Calculated properties

Formula, Space group, System, Functional, Volume [Å³ per atom]
AgCu2GaO4, I-42m, -, GGA-PBEsol, 11.5
Li2TeI3Br3, Cm, -, LDA, 29.1
Rb4SeSO6, P3m1, -, GGA-PBEsol, 20.7
Na2PdPtP2S8, Fmmm, -, optB88-vdW, 23.5
In3AlN4, R3m, -, PET-OMat-S (machine-learned potential), 14.7
CdSbP, C2, uniaxial [100] strain of +0.5%, GGA-PBEsol, 25.8
Ca3Ag2Al, Cmmm, -, GGA-PBEsol, 24.4
CaLa, P4/nmm, -, LDA, 35.5
CaCoPH, R-3m, -, r²SCAN, 14.4
HgPtCl6, C2/m, +3% uniaxial strain along [001], r2SCAN+D3(BJ), 24.9
ZnSiN2, R3m, -, CAM-B3LYP, 10.5
Al2TaC3, P-3m1, (10-10) in-plane biaxial strain of -1%, GGA-PBEsol, 10.0
B3P2Sb, Imm2, external pressure of 6 GPa, r²SCAN, 13.0
LiGaH, R-3m, -, GGA-PBEsol, 13.8
Ti3Cu2Al, P4/mmm, -, GGA-PBEsol, 14.4
LuCuSn, P6_3mc, -, GGA-PBEsol, 19.8